DFT results

PET-OMat-S (machine-learned potential) gives In₂GaN₃ (I4/mmm) an elastic stiffness constant C44 of 128.6 GPa, a Hill-averaged Poisson ratio of 0.258, an isotropic aggregate VP of 6.154 km/s, an aggregate shear-wave velocity VS of 3.514 km/s and an elastic Debye temperature θD of 506.3 K.
LDA predicts that Sn₂CO₆ (C222) has a calculated Eg^dir of 2.065 eV.
MS2 predicts that TeMoO₆ (P4/mmm) (at p = 2.5 GPa) has a near-Fermi-level density of states (DOS, window half-width ≈ 0.2 eV) of 0.045 states/eV per atom.
PBE predicts that HfZrMoNb₂N₅ (Imm2) has a ΔEf of -1.15 eV/atom.
PBEsol gives Sn₂ScTaO₆ (P4/mmm) a conduction-band effective mass of 0.23 m₀.
PBE gives TaVO5 (Pm) a calculated Eg of 0.82 eV.
r2SCAN gives TiTaGe₂Si₂ (F222) a volume per atom of 15.1 A^3/atom.
PBEsol+D3(BJ) gives Zn3SSeTe (Cm) (-2.4% uniaxial strain along [010], other dimensions held) a calculated Eg of 0.85 eV.